Compound & Symmetry & lab value & Theory & Result \\
\hline
Cu2HgSiTe4 & Pmn21 & Cu2HgSiTe4 (tetragonal, I-42m): density = 6.5416 g/cm³ (calculated from X-ray cell) & HSE & density 6.376 g/cm³; mean distance to the nearest neighbour 2.578 Å; lattice constant a 8.644 Å; lattice constant b 7.373 Å; lattice constant c 7.079 Å; mean distance from Te to its 4 nearest neighbours 2.643 Å \\
OsFeMn₁₀ & P1 & - & r²SCAN & density 10.28 g/cm³; lattice constant a 4.712 Å; lattice constant b 4.977 Å; lattice constant c 6.371 Å; mean distance from Fe to its 12 nearest neighbours 2.474 Å; mean distance from Os to its 12 nearest neighbours 2.504 Å \\
Co₅NiPt₄ & Cmmm & - & r²SCAN & density 14.65 g/cm³; mean distance to the nearest neighbour 2.582 Å; lattice constant a 3.712 Å; lattice constant b 18.54 Å; lattice constant c 3.733 Å; mean distance from Co to its 14 nearest neighbours 2.776 Å \\
Fe₃CoMn₂ & P3̄m1 & - & GGA-PBEsol & density 8.646 g/cm³; mean distance to the nearest neighbour 2.396 Å; lattice constant a 3.935 Å; lattice constant c 4.818 Å; mean distance from Co to its 8 nearest neighbours 2.408 Å; mean distance from Mn to its 8 nearest neighbours 2.410 Å \\
Hf2ZrSSe3Te2 & Cm & - & r2SCAN+D3(BJ) & density 6.677 g/cm³; mean distance to the nearest neighbour 2.663 Å; lattice constant a 14.26 Å; lattice constant b 3.815 Å; lattice constant c 9.325 Å; β of the conventional cell 107.5 ° \\
CuSc₂LuO₆ & P1̄ & - & HSE & density 6.203 g/cm³; mean distance to the nearest neighbour 1.948 Å; lattice constant a 3.395 Å; lattice constant b 5.225 Å; lattice constant c 6.574 Å; mean distance from Lu to its 6 nearest neighbours 2.207 Å \\
In4BNP4 & Cm & - & GGA-PBEsol & density 5.055 g/cm³; mean distance to the nearest neighbour 2.177 Å; lattice constant a 12.33 Å; lattice constant b 3.854 Å; lattice constant c 9.504 Å; β of the conventional cell 117.8 ° \\
Sc₃BiYLaO₉ & Cm & - & r²SCAN & density 5.957 g/cm³; mean distance to the nearest neighbour 2.153 Å; lattice constant a 13.83 Å; lattice constant b 3.400 Å; lattice constant c 8.604 Å; β of the conventional cell 99.48 ° \\